Computed values

[harmonic transition-state theory on r²SCAN+rVV10//rev-vdW-DF2] reaction Ru(PhEt)(chd)* → Ru(cyclo[C(CH2CH2)CHCHCHCHCH])(chd)* + H* on Ru(10-15) precovered with 11.8 H per nm², 1.69 nm² cell, PhEt: ethylbenzene, chd: 1,3-cyclohexadiene (remark: the same calculation in rev-vdW-DF2 missed its lab check on clean surfaces' barriers; any barrier to entering the layer is left out; may be too fast, as any rise to the separated fragments isn't counted): log₁₀ of the reaction probability per gas-surface collision at 300 °C, without blocking by the layer = 0.0
[harmonic transition-state theory on optB88-vdW//rev-vdW-DF2] (CH3)3CNH2* dissociation to (CH3)3CNH* + H* on I/Mo(110) with 5.3 I atoms/nm², in-plane cell area 1.12 nm² (remark: the same calculation in rev-vdW-DF2 missed its lab check on clean surfaces' barriers; the layer rearranges into a higher form than its reference, and a lower one may exist; any barrier to entering the layer is left out; may be too fast, as any rise to the separated fragments isn't counted): log₁₀ of the reaction probability per gas-surface collision at 300 °C, without blocking by the layer = -5.9